Simulation summary

At the DD-RSH-CAM, with the vacuum from r2SCAN+rVV10 level, the (0001) surface of Li₄B₃N₃Te₂ [P321, #150] shows a DD-RSH-CAM ionization potential of the most stable surface of 4.75 eV and a DD-RSH-CAM electron affinity of 0.55 eV.
According to DD-RSH-CAM, with the vacuum from r2SCAN+rVV10, the (0001) surface of InAsO₃ [R3̄, #148] has a DD-RSH-CAM ionization potential of the most stable surface of 4.25 eV and a DD-RSH-CAM electron affinity of 2.89 eV.